Within HSE06, the (110) Ca₂MgAu surface (P4/mmm) (slab thickness = 10.2 Å) (remark: doubtful: it includes the strain energy of another functional's geometry) is found to have a surface energy of 0.59 J m-2.
Within rev-vdW-DF2, the (001) ZnInGa surface (C2/m) (slab thickness = 17.9 Å) (remark: doubtful: it includes the strain energy of another functional's geometry) is found to have a surface energy of 0.80 J m-2.
the (112̄0) CoAu₂AgIn surface (P3m1) (slab thickness = 6.5 Å) was studied in PET-OMat-S (machine-learned potential) (remark: doubtful: the cells may differ in a second way, such as a distortion that only some of them made, so their differences needn't come from the stated change), where its surface energy equals 0.79 J m-2.
Within r2SCAN, the (100) BaMgAg surface (P4/nmm) (slab thickness = 7.0 Å) is found to have a surface energy of 0.55 J m-2.
The (110) surface of ScHfIrCu (F-43m) (11.4 Å film) was studied in r²SCAN+D3(BJ), where its surface energy equals 1.97 J m-2.
Within PBEsol, the (110) Pd₂AuSn₄ surface (C2/m) (slab thickness = 7.5 Å) is found to have a surface energy of 0.75 J m-2.
the (101̄1) Co₃Cu₂ surface (R3̄m) (slab thickness = 6.4 Å) was studied in PBEsol, where its surface energy equals 2.51 J m-2.
Within PBEsol, the (110) Gd₂OS₂ surface (P2₁/c) (slab thickness = 10.6 Å) is found to have a surface energy of 1.10 J m-2.
Within PBEsol, the (110) EuCrO₄ surface (I4₁/amd) (slab thickness = 10.3 Å) is found to have a surface energy of 0.55 J m-2.
Within LDA, the (112̄0) Y₃Sc₂ surface (R3̄m) (slab thickness = 3.4 Å) (remark: doubtful: it includes the strain energy of another functional's geometry) is found to have a surface energy of 1.36 J m-2.
the (101̄0) Ti₃Cu₄Ge₂ surface (P6̄2m) (slab thickness = 5.3 Å) was studied in MACE-MPA-0 (machine-learned potential), where its surface energy equals 1.85 J m-2.
the (110) Sc₅Co₄Pd surface (P4/mmm) (slab thickness = 8.7 Å) was studied in MACE-MPA-0 (machine-learned potential), where its surface energy equals 1.48 J m-2.
Within r²SCAN+D3(BJ), the (110) Zr₃NbPd₂ surface (P4/mmm) (slab thickness = 9.5 Å) is found to have a surface energy of 2.07 J m-2.
the (010) Ca₃Zn₂Ge₄ surface (C2/m) (slab thickness = 4.2 Å) was studied in r2SCAN, where its surface energy equals 0.94 J m-2.
the (100) La₂Ru₂Ga₂C surface (C2/m) (slab thickness = 12.9 Å) was studied in N12 (remark: doubtful: it includes the strain energy of another functional's geometry), where its surface energy equals 1.71 J m-2.
Within r²SCAN+D3(BJ)-ATM, the (100) surface of CsTlCu2Cl4 (I222) (18.4 Å film) (remark: doubtful: it includes the strain energy of another functional's geometry) is found to have a surface energy of 0.18 J m-2.